Task: estimate the r2SCAN result for a (001)-oriented surface of monoclinic Li₃Ta₁₂O₃₁ (Pm, monoclinic) (O-terminated, with Ta₂O₃ beneath and, on the other side, O-terminated, with LiTaO₂ and O beneath).
Answer: mean surface energy γ 0.97 J/m2 and mean direction-averaged surface stress (tensile positive) 3.1 N/m

Q: What does r2SCAN give for the (10-10) surface of Y3Ru4Al12 (P63/mmc) (ending in 2 Y over 4 Al and, on the other side, ending in 4 Al over Y)?
A: The mean surface energy γ is 1.61 J/m2 and the mean direction-averaged surface stress (tensile positive) is 1.4 N/m.

Q: What does r2SCAN give for a (001)-oriented surface of tetragonal La₃AgZn₂ (P4/mmm, tetragonal) (La-terminated, with Zn, La and Zn beneath and, on the other side, Ag-terminated, with La beneath)?
A: The mean surface energy γ is 0.99 J/m2 and the mean direction-averaged surface stress (tensile positive) is 0.8 N/m.

Task: estimate the r2SCAN result for a (110)-oriented surface of L12 NbRh₃ (NbRh-terminated, with 2 Rh beneath and, on the other side, terminated by 2 Rh, with NbRh beneath).
Answer: mean surface energy γ 2.75 J/m2 and mean direction-averaged surface stress (tensile positive) 1.8 N/m

Task: estimate the r2SCAN result for a (100)-oriented surface of tetragonal Ca₂MnPt₃Ge₄ (P-4m2, tetragonal) (CaMnPtGe₂-terminated, with CaPt₂Ge₂ beneath and, on the other side, CaPt₂Ge₂-terminated, with CaMnPtGe₂ beneath).
Answer: mean surface energy γ 1.03 J/m2 and mean direction-averaged surface stress (tensile positive) 1.3 N/m

Task: estimate the r2SCAN result for a (1-10)-oriented surface of triclinic Cu₂ZnSnSe₃S (P1, triclinic) (CuSe-terminated, with ZnSe beneath and, on the other side, CuSnSeS-terminated, with ZnSe beneath).
Answer: mean surface energy γ 0.50 J/m2 and mean direction-averaged surface stress (tensile positive) 0.5 N/m

Task: estimate the r2SCAN result for the (011) surface of VIr2Al8 (Immm) (ending in V over Al and, on the other side, ending in Al over Al and IrAl).
Answer: mean surface energy γ 2.04 J/m2 and mean direction-averaged surface stress (tensile positive) 0.3 N/m

Task: estimate the r2SCAN result for a (01-15)-oriented surface of P3-type NaVS₂ (VS₂-terminated, with Na beneath and, on the other side, Na-terminated, with VS₂ and Na beneath).
Answer: mean surface energy γ 0.49 J/m2 and mean direction-averaged surface stress (tensile positive) 1.1 N/m

Q: What does r2SCAN give for a (0001)-oriented surface of trigonal Sr₃Fe₂RuO₉ (P-3m1, trigonal) (Fe-terminated, with SrO₃ beneath and, on the other side, SrO₃-terminated, with Ru beneath)?
A: The mean surface energy γ is 1.48 J/m2 and the mean direction-averaged surface stress (tensile positive) is -1.4 N/m.

Q: What does r2SCAN+U give for a (010)-oriented surface of triclinic Ca₃Cr₃(PO₄)₄ (P-1, triclinic) (Cr₂O-terminated, with 2 O beneath and, on the other side, O-terminated, with O and Ca beneath)?
A: The mean surface energy γ is 0.86 J/m2, the filled surface-state level above E_v is 0.23 eV, the depth of empty surface states below the conduction band minimum is 0.40 eV and the mean direction-averaged surface stress (tensile positive) is -0.1 N/m.

Q: What does r2SCAN give for a (100)-oriented surface of tetragonal Y₂IrIn₈ (P4/mmm, tetragonal) (terminated by 5 In, with Y₂IrIn₃ beneath and, on the other side, Y₂IrIn₃-terminated, with 5 In beneath)?
A: The mean surface energy γ is 0.92 J/m2 and the mean direction-averaged surface stress (tensile positive) is 1.8 N/m.

Task: estimate the r2SCAN result for the (01-12) surface of BaNiCo3O8 (R-3m) (ending in 2 O over BaNiCo and, on the other side, ending in 2 O over 2 Co).
Answer: mean surface energy γ 1.03 J/m2 and mean direction-averaged surface stress (tensile positive) 1.3 N/m